We ran HSE06 hybrid DFT on Ga8IrCu3 [No. 221] and found that its lowest optical phonon frequency at Γ (imaginary shown as negative) is 83.59 cm-1.

When In2CuPdNi2 [No. 156] is calculated with MACE-MPA-0 (machine-learned potential), the lowest optical phonon frequency at Γ (imaginary shown as negative) is 79.15 cm-1.

We ran PET-MAD-S 1.6 (machine-learned potential) on BaSrGe2Se4 [P2/m] and found that its lowest optical phonon frequency at Γ (imaginary shown as negative) is -63.39 cm-1.

We ran PET-OMat-S (machine-learned potential) on Ag2Te2S [No. 12] and found that its lowest optical phonon frequency at Γ (imaginary shown as negative) is 25.79 cm-1.

We ran PET-OMat-S (machine-learned potential) on Al4CuIrBa2 [No. 38] and found that its lowest optical phonon frequency at Γ (imaginary shown as negative) is 47.18 cm-1.

When CdPb3S2Se2 [No. 160] is calculated with PET-OMAD-S (machine-learned potential), the lowest optical phonon frequency at Γ (imaginary shown as negative) is 38.03 cm-1.

When RhNaS2 [No. 164] is calculated with DFT (PBEsol), the lowest optical phonon frequency at Γ (imaginary shown as negative) is 123.5 cm-1.

We ran MACE-MPA-0 (machine-learned potential) on AlCsCl2Br2 [No. 160] and found that its lowest optical phonon frequency at Γ (imaginary shown as negative) is -253.1 cm-1.

When LaCoGeN [P4/nmm] is calculated with PET-OMat-S (machine-learned potential), the lowest optical phonon frequency at Γ (imaginary shown as negative) is 94.74 cm-1.

When Cr3Si [Fm-3m] is calculated with DFT (PBEsol), the lowest optical phonon frequency at Γ (imaginary shown as negative) is 186.8 cm-1.

We ran HSE06 hybrid DFT on ZrHfSbP [No. 187] and found that its lowest optical phonon frequency at Γ (imaginary shown as negative) is 86.52 cm-1.

When CaCuSb2 [P4/nmm] is calculated with PET-OMat-S (machine-learned potential), the lowest optical phonon frequency at Γ (imaginary shown as negative) is -52.84 cm-1.

We ran r2SCAN meta-GGA on HfW3C2N2 [R-3m] and found that its lowest optical phonon frequency at Γ (imaginary shown as negative) is -40.41 cm-1.

When Lu4P3Bi [Pm-3m] is calculated with MACE-MPA-0 (machine-learned potential), the lowest optical phonon frequency at Γ (imaginary shown as negative) is 44.55 cm-1.

When PdCu3Sc4 [No. 65] is calculated with PET-OMat-S (machine-learned potential), the lowest optical phonon frequency at Γ (imaginary shown as negative) is 60.35 cm-1.

We ran MACE-MPA-0 (machine-learned potential) on Ta3Bi4LiO14 [No. 15] and found that its lowest optical phonon frequency at Γ (imaginary shown as negative) is 40.27 cm-1.

When VPtPdCu [F-43m] is calculated with MACE-MPA-0 (machine-learned potential), the lowest optical phonon frequency at Γ (imaginary shown as negative) is 108.6 cm-1.

When NiPrSi [No. 129] is calculated with PET-OMat-S (machine-learned potential), the lowest optical phonon frequency at Γ (imaginary shown as negative) is 100.0 cm-1.

When Mg2BaSi2O7 [No. 15] (biaxially strained by +1.5% in the (001) plane) is calculated with HSE06 hybrid DFT, the lowest optical phonon frequency at Γ (imaginary shown as negative) is 48.17 cm-1.

We ran MACE-MPA-0 (machine-learned potential) on HfNb2NiSi4 [Pm] and found that its lowest optical phonon frequency at Γ (imaginary shown as negative) is 87.22 cm-1.

We ran PET-OMat-S (machine-learned potential) on Ni4CoY2Si3 [No. 115] and found that its lowest optical phonon frequency at Γ (imaginary shown as negative) is 91.93 cm-1.

We ran MACE-MPA-0+D3(BJ) (machine-learned potential) on C9H9ClO3 [P21] (at 2 GPa) (remark: doubtful: it relaxed to a cell whose proportions differ from the given one's by over 8%) and found that its lowest optical phonon frequency at Γ (imaginary shown as negative) is 35.63 cm-1.

We ran HSE06 hybrid DFT on Ir7Cr [No. 225] and found that its lowest optical phonon frequency at Γ (imaginary shown as negative) is 115.1 cm-1.

We ran DFT (PBEsol) on MgRb2Cl2Br2 [No. 139] and found that its lowest optical phonon frequency at Γ (imaginary shown as negative) is 47.97 cm-1.

We ran MACE-MPA-0 (machine-learned potential) on Cd2GeO4 [I-42d] and found that its lowest optical phonon frequency at Γ (imaginary shown as negative) is 53.36 cm-1.

When Ni3Au4Mn2 [No. 12] is calculated with PET-OMat-S (machine-learned potential), the lowest optical phonon frequency at Γ (imaginary shown as negative) is 59.00 cm-1.

When TaK2I6 [No. 225] is calculated with MACE-MPA-0 (machine-learned potential), the lowest optical phonon frequency at Γ (imaginary shown as negative) is -28.75 cm-1.

When Al4IrCeGe2 [No. 123] is calculated with PET-OMat-S (machine-learned potential), the lowest optical phonon frequency at Γ (imaginary shown as negative) is 24.28 cm-1.

When Ru4ZnGa5 [P4/mmm] is calculated with PET-MAD-S 1.6 (machine-learned potential), the lowest optical phonon frequency at Γ (imaginary shown as negative) is 53.05 cm-1.

We ran MACE-MPA-0 (machine-learned potential) on Lu6Al2O [Fm-3m] and found that its lowest optical phonon frequency at Γ (imaginary shown as negative) is 27.20 cm-1.

When Hg4SeSTe2 [No. 82] is calculated with SevenNet-l3i5 (machine-learned potential), the lowest optical phonon frequency at Γ (imaginary shown as negative) is 13.29 cm-1.

We ran SevenNet-l3i5 (machine-learned potential) on Ni3PdFeRe3 [No. 99] and found that its lowest optical phonon frequency at Γ (imaginary shown as negative) is 33.85 cm-1.